Simulation summary

| Crystal | Symmetry | Case | Method | Remark | Result | experimental value |
|---|---|---|---|---|---|---|
| HfTe3Se | Ama2 | - | HSE06 | - | cell volume per atom 30.0 Å^3/atom | - |
| Bi2Sb2S3Te3 | P2/m | - | r²SCAN+D3(BJ) | - | formation energy -0.28 eV per atom | - |
| Al4Cu | I4/mmm | - | r²SCAN | - | N(E) within ~0.4 eV of EF 0.320 states/eV per atom | - |
| NbBiSr2O6 | R3 | - | RS-DDH | - | computed width of the largest electronic gap close to EF 4.564 eV; computed E_LUMO − E_HOMO 4.564 eV | - |
| InZnNiPd | F-43m | (110) face, slab thickness = 6.5 Å | LDA | doubtful: it includes the strain energy of another functional's geometry | surface energy 1.58 J/m2 | - |
| zincblende BeS | F-43m | - | HSE06 | - | unit-cell parameter a 4.853 Å | a = 4.85 Å (zincblende, 298 K) |
| RbCdSbBr5Cl | P1 | - | optPBE-vdW | doubtful: it relaxed to a cell whose proportions differ from the given one's by over 8% | conduction-band effective mass 1.00 m_e | - |
| NaHf2VF11 | C2/m | Cl substituting for F (site 1 of 5), 1 in 22 | HSE06 | - | ΔE_sub 3.16 eV | - |
| IrRu3 | Pmmn | - | HSE06 | - | computed energy band gap 0.00 eV | - |
| Cu2PtMn | I4/mmm | (100) face, slab thickness = 3.7 Å | HSE06 | - | E_vac − EF 4.15 eV | - |
| In2Al3GaP4As2 | C2 | - | optB88-vdW | - | computed energy band gap 1.27 eV | - |
| WSc6Sb2 | P-62m | - | MACE-MPA-0 (machine-learned potential) | - | elastic stiffness constant C44 46.31 GPa; polycrystalline Poisson's ratio ν (Hill average) 0.269; longitudinal sound speed in the polycrystalline material 4.271 km s⁻¹; isotropic aggregate VS 2.400 km s⁻¹; θD from elastic constants 280.4 K | - |
| AlIrLu | P-62m | (10-10) face, slab thickness = 17.9 Å | vdW-DF-C09 | - | E_vac − EF 2.96 eV | - |
| Al3In2Sb5 | I-4m2 | (100) face, slab thickness = 6.7 Å | HISS | - | ionisation energy 5.29 eV | - |
| La2O3-type U2N3 | - | (0001) face, slab thickness = 17.0 Å | MS1 | - | N(E) within ~0.2 eV of EF 0.792 states/eV per atom; spin polarization around the Fermi energy 99.32 %; maximum atom-resolved spin moment 1.580 μB | - |
| TbCuSb2 | P4/nmm | - | PBEsol | - | net spin moment 1.46 Bohr magnetons per atom | - |
| Al4CuCo3 | P4/mmm | Cd_Al (13-fold site), 1 out of 16 | r²SCAN | - | N(E) within ~0.4 eV of EF 0.364 states/eV per atom | - |
| NbVO4 | P-42_1m | - | PET-OMat-S (machine-learned potential) | - | elastic stiffness constant C44 59.36 GPa; polycrystalline Poisson's ratio ν (Hill average) 0.322; longitudinal sound speed in the polycrystalline material 7.759 km s⁻¹; isotropic aggregate VS 3.972 km s⁻¹; θD from elastic constants 584.7 K | - |
| CrBaS2 | P4/nmm | (100) face, slab thickness = 11.4 Å | r²SCAN+rVV10 | - | surface energy 0.78 J/m2 | - |
| InPt4P | P4/mmm | - | LAK | - | N(E) within ~0.4 eV of EF 0.305 states/eV per atom | - |
| Al4Ni3Ru | Cmmm | Co_Ru, 1 out of 4 | r²SCAN | - | N(E) within ~0.4 eV of EF 0.468 states/eV per atom | - |
| WTaN2 | Cmc2_1 | (110) face, slab thickness = 12.2 Å | r²SCAN+D3(BJ) | - | N(E) within ~0.2 eV of EF 0.372 states/eV per atom | - |
| Sc2Te3 | Immm | (010) face, slab thickness = 8.7 Å | HSE06 | - | computed minimum direct band gap 1.438 eV | - |
| Fe3PtNi4 | I4/mmm | - | r²SCAN | - | N(E) within ~0.4 eV of EF 0.591 states/eV per atom; spin polarization around the Fermi energy -54.87 %; maximum atom-resolved spin moment 3.184 μB | - |
| SnCo2Zr2 | Cmmm | - | PBEsol | - | θD from elastic constants 320.9 K | - |
| Cd4MgSeTe4 | Cm | neutral Kr_i, 30-atom supercell, referenced to the pure elements | r²SCAN | - | defect formation energy 2.81 eV | - |
| Ga4Zr5 | P6_3/mcm | - | r²SCAN+SOC | - | N(E) within ~0.4 eV of EF 0.842 states/eV per atom | - |
| CoPt2Cu2 | R3m | (11-20) surface, 6.7 Å film | MACE-MPA-0 (machine-learned potential) | - | surface energy 1.81 J/m2 | - |
| Cs2Ga3 | Fmmm | neutral Ga vacancy (4-fold site), 30-atom cell | PBEsol | doubtful | net magnetic moment of the simulation cell (spin only) 0.231 μB; maximum atom-resolved spin moment 0.027 μB | - |
| VTi3CN3 | R3m | P_N (site 2 of 3), 1 out of 12 | HSE06 | - | N(E) within ~0.4 eV of EF 0.293 states/eV per atom | - |
| ZrCdF6 | Fm-3m | (001) face, slab thickness = 12.7 Å | r²SCAN | - | electron affinity χ 3.77 eV | - |
| ZnCdMgTe3 | - | (010) thin film, around 9 Å in thickness, indices relative to the ordered structure's axes, outermost Te exchanged for Se | PBEsol | - | electron affinity χ 4.03 eV | - |